Calculated properties

According to Tersoff (force field), SiGe in #166 ((11-20) in-plane biaxial strain of -0.5%) has a frequency of the lowest Γ-point optical mode (negative values denote imaginary frequencies) of 124.5 cm-1.